Calculated properties

Task: estimate the r2SCAN meta-GGA result for MgVPd2 (P4/mmm, #123).
Answer: zz component of the Mg electric-field-gradient tensor in its principal axis system -0.28 ×10²¹ V/m², η of the EFG at Mg 0.69, magnitude of e²qQ/h at the Mg site 1.37 MHz, highest pure quadrupole resonance frequency of magnesium 0.382 MHz, zz component of the V electric-field-gradient tensor in its principal axis system 3.31 ×10²¹ V/m² and η of the EFG at V 0.32

Task: estimate the r2SCAN meta-GGA result for TiWRe (Cmcm, #63).
Answer: zz component of the Ti electric-field-gradient tensor in its principal axis system -1.10 ×10²¹ V/m², η of the EFG at Ti 0.24, magnitude of e²qQ/h at the Ti site 6.56 MHz, highest pure quadrupole resonance frequency of titanium 1.40 MHz, zz component of the W electric-field-gradient tensor in its principal axis system 3.66 ×10²¹ V/m² and η of the EFG at W 0.10

Task: estimate the r2SCAN meta-GGA result for Yb2GeS4 (P2_1/m, #11).
Answer: zz component of the Ge electric-field-gradient tensor in its principal axis system 1.57 ×10²¹ V/m², η of the EFG at Ge 0.73, magnitude of e²qQ/h at the Ge site 7.42 MHz and highest pure quadrupole resonance frequency of germanium 1.18 MHz

Q: What does r2SCAN meta-GGA give for Zr5AgIn4 (P4/mmm)?
A: The zz component of the Ag electric-field-gradient tensor in its principal axis system is -3.54 ×10²¹ V/m² and the η of the EFG at Ag is 0.00.

Q: What does r2SCAN+rVV10 give for K2Sn5Cl12 (C2/m, #12)?
A: The zz component of the K electric-field-gradient tensor in its principal axis system is 0.80 ×10²¹ V/m², the η of the EFG at K is 0.64, the magnitude of e²qQ/h at the K site is 1.17 MHz and the highest pure quadrupole resonance frequency of potassium is 0.625 MHz.

Q: What does r2SCAN meta-GGA give for Ba5Re3O15F (P63cm)?
A: The zz component of the Re electric-field-gradient tensor in its principal axis system is 44.4 ×10²¹ V/m², the η of the EFG at Re is 0.03, the magnitude of e²qQ/h at the Re site is 2083 MHz, the highest pure quadrupole resonance frequency of rhenium is 625 MHz, the zz component of the F electric-field-gradient tensor in its principal axis system is -0.90 ×10²¹ V/m² and the η of the EFG at F is 0.00.

Task: estimate the r2SCAN+rVV10 result for NaPbZnCl5 (C2/c, #15).
Answer: zz component of the Na electric-field-gradient tensor in its principal axis system -1.36 ×10²¹ V/m², η of the EFG at Na 0.19, magnitude of e²qQ/h at the Na site 3.43 MHz, highest pure quadrupole resonance frequency of sodium 1.72 MHz, zz component of the Pb electric-field-gradient tensor in its principal axis system -38.1 ×10²¹ V/m² and η of the EFG at Pb 0.92

Q: What does r2SCAN meta-GGA give for Ti4NiAg (P4/mmm, #123)?
A: The zz component of the Ni electric-field-gradient tensor in its principal axis system is -1.82 ×10²¹ V/m², the η of the EFG at Ni is 0.00, the magnitude of e²qQ/h at the Ni site is 7.11 MHz, the highest pure quadrupole resonance frequency of nickel is 3.56 MHz, the zz component of the Ag electric-field-gradient tensor in its principal axis system is -4.96 ×10²¹ V/m² and the η of the EFG at Ag is 0.00.